DFT results

A gain peak (mostly the umbrella of CH3 bonded to C) in the infrared difference spectrum (after less before, reacting groups only, field normal to the surface, 20 cm-1 line width) of the step Hf(NEtMe)4 → Hf(NEtMe)3* + NEtMe* on bare beta-Si3N4 (0001) (1.5 nm² per periodic cell) was studied in r²SCAN+rVV10 (remark: such values missed their lab check in r2SCAN+rVV10; the product may have lower forms), where its harmonic frequency ω equals 1383 cm-1.

An O atom (neighbours Ga at 1.85 Å (which has 3 O), Ga at 1.87 Å (4 O), In at 2.13 Å (5 O); 3.13 Å from the defect) at an O vacancy holding one H (charge 0; as H on metal; the missing O was bonded to 2 Ga and 1 Zn; nearest metals Ga at 1.7 Å, Ga at 1.8 Å, Zn at 2.0 Å, Ga at 3.5 Å and Zn at 3.6 Å) in a-InGaZnO (In:Ga:Zn = 1:3:2) was studied in HSE06 on r²SCAN geometries (remark: not checked against measurements; a learned potential made the glass; this form is never the stable one in HSE06), where its oxygen-17 isotropic hyperfine coupling (HFC) equals -55.9 MHz, its ¹⁷O hyperfine coupling Axx (smallest-magnitude principal value) equals -44.4 MHz, its principal ¹⁷O HFCC (middle in magnitude) equals -45.1 MHz and its oxygen-17 principal hyperfine parameter A of largest magnitude equals -78.2 MHz.

A C atom (bonded to O and 2 C; one of 2 alike) of intact adsorbed acetylacetone (enol) on (0001) face of ruthenium with 25% of its hcp hollows filled by oxygen in a 2×2 superstructure (surface coverage 0.99 nm⁻²) was studied in PBEsol ΔSCF on r²SCAN+rVV10 geometries (remark: not checked against measurements), where its core-level C 1s binding-energy shift (relative to C bonded to O and 2 C in gaseous Hacac, 1.25, 1.43 and 1.50 Å from its heavy neighbours, after adding the adsorbate-free surface's work function) equals -1.68 eV.

Co on the Al site (Co(Al)) in copper dialuminide (I4/mcm, #140) was studied in RPBE (remark: it's magnetic in only some functionals), where its m_loc(Co defect), sign relative to the total moment of the cell equals 1.09 μ_B.

Within LAK on r²SCAN geometries, an O atom (bonded to 2 Ga and 2 Zn at 1.87 to 2.24 Å) in non-crystalline InGaZnO4 (no defects, quench #6) (remark: such values missed their lab check; a learned potential made the glass) is found to have a ¹⁷O NMR quadrupolar coupling parameter C_Q of -2.81 MHz.

Mg at a substitutional site (Mg(Ge)) in diamond-cubic germanium (Fd-3m, #227) (q = -2, defect density 1×10²⁰ cm⁻³, without phonon-carrier scattering) was studied in HSE06 (partly with r²SCAN force constants) + T-matrix and Boltzmann transport (remark: the same calculation in r2SCAN missed its lab check on dopants that give free carriers), where its lattice thermal conductivity at room temperature with defect scattering from the mass difference only equals 59.3 W/(m·K) and its lattice thermal conductivity κL at room temperature including only the force-constant perturbation of the defect equals 38.2 W/(m·K).

Within LAK on r²SCAN geometries, an In atom (with a share of the trapped electrons; neighbours O at 2.11, 2.14, 2.28 and 2.57 Å; nearest metal In at 2.87 Å; 2.08 Å from the defect) at an O vacancy (charge 0; the missing O was bonded to 2 In and 2 Ga; nearest metals In at 2.1 Å, In at 2.1 Å, Ga at 2.1 Å, Ga at 2.4 Å and In at 3.5 Å) in a-InGaZnO (In:Ga:Zn = 3:2:1) (remark: such values missed their lab check, which had only other elements; a learned potential made the glass) is found to have a C_Q(¹¹⁵In) of -360 MHz and an electric field gradient asymmetry parameter of 0.16.

the product complex of the gas-phase ligand exchange Rh(C2H4)2Cp + AlH3 → RhH(C2H4)2 + AlH2Cp (singlet state) was studied in ωB97M-V//ωB97X-D3(BJ) (remark: not checked against measurements), where its H_rel (298 K, separated reactants as zero) equals -72.8 kJ mol⁻¹.

aqueous [Mn(C6H4O2)(H2O)4] (octahedral, sextet, ligand bound by 2 phenolic O; ligand, in any protonation state: catecholate) was studied in B3LYP-D4/C-PCM with no outer waters, where its highest harmonic frequency equals 3839 cm-1.

Within LAK on r²SCAN geometries, SiGe (F-43m) with P on 6.25% of the Si sites (1.5×10²¹ cm⁻³) (ordered alloy, periodic array of neutral dopants, at the undoped r2SCAN lattice, no spin-orbit coupling) (remark: not checked against measurements; the sampled k-points may miss some valleys) is found to have an EF − EC of 0.323 eV.

W segregated to the Σ11 (113)[1-10] symmetric tilt GB in face-centred cubic Rh (replacing Rh, 8.35 solute atoms per nm²) was studied in r2SCAN (remark: the solute's site lies off the boundary plane), where its shortest W-Rh contact equals 2.62 Å, its minimum W-W internuclear distance equals 2.69 Å, its q_Bader(W solute) equals 0.92 e and its change in grain boundary normal expansion with respect to the clean boundary equals 0.07 Å.

an isolated Li⁰–Sr⁰ atom pair (unrestricted formalism, lowest electronic state obtained) was studied in scalar-relativistic PBE0 (remark: unlike r2SCAN's), where its excess of α over β electrons at an interatomic distance of 0.8 Å equals 1, its excess of α over β electrons at an interatomic distance of 0.9 Å equals 1, its excess of α over β electrons at an interatomic distance of 1 Å equals 1, its excess of α over β electrons at an interatomic distance of 1.1 Å equals 1, its excess of α over β electrons at an interatomic distance of 1.2 Å equals 1 and its excess of α over β electrons at an interatomic distance of 1.3 Å equals 1.